Calculated properties

Calculations on a Ni atom occupying a Ta lattice site (Ni_Ta) in ferroelectric LiTaO3 with r2SCAN yield a QTAIM charge of the Ni atom with the defect in the +3 charge state of 1.56 e, a QTAIM charge of the Ni atom with the defect in the +2 charge state of 1.57 e, a QTAIM charge of the Ni atom with the defect in the +1 charge state of 1.58 e, a QTAIM charge of the Ni atom with the defect in the -1 charge state of 1.61 e, a QTAIM charge of the Ni atom with the defect in the -2 charge state of 1.51 e and a QTAIM charge of the Ni atom with the defect in the -3 charge state of 1.34 e.
With rev-vdW-DF2, we obtain for the band of the C-C stretch of CH3 bonded to C (mixed with the rock of CH3 bonded to C; skeletal bend at S bonded to C and two Hf; the higher in wavenumber of 2 such; one mode per cell) at the reacting site after the step OH* + EtSH → SEt* + H2O on OH-covered monoclinic HfO2(-111) (2.3 terminal OH nm⁻², 2.3 bridging OH nm⁻²) (cell area 1.3 nm²) (remark: the product may have lower forms) an average length of the stretching bonds of 1.523 Å.